First-principles data

compound & case & functional & remark & energy change of reaction from isolated reactants to adsorbed products [eV] \\
\hline
amorphous HfO2 with 6.7×10¹⁴ OH/cm² & reaction [C5H7O2]* + Hf(MeCp)2Me2 → Me* + [C5H7O2]Hf(MeCp)2Me* (Hf(MeCp)2Me2 = dimethylbis(methylcyclopentadienyl)hafnium) at a full inhibitor layer of acetylacetone (enol) (bound by Hacac + OH* → C5H7O2* + H2O; 3.3 per nm²), less one molecule per cell,, cell footprint 1.19 nm² & HSE06-D3(BJ)//r2SCAN+rVV10 & not checked against measurements; one patch of a glass that a learned potential made & 0.40 \\